DFT results

Crystal & Space group & Case & Functional & Remark & Result & measured \\
\hline
SnSi$_2$Ge$_3$ & #6 & neutral Sn-site vacancy (site 1 of 2), supercell size: 24 atoms, reference: pure elements & DFT (r2SCAN) & doubtful: it includes the strain energy of another functional's geometry & formation energy 2.50 eV & - \\
NpI$_3$ & #63 & - & rVV10 & - & lattice constant a 4.333 Å; lattice constant b 14.03 Å; lattice constant c 10.01 Å; density 6.742 g/cm³; mean distance to the nearest neighbour 3.217 Å; mean spacing of the layers 7.016 Å & density 6.82 g/cm³ (298 K) \\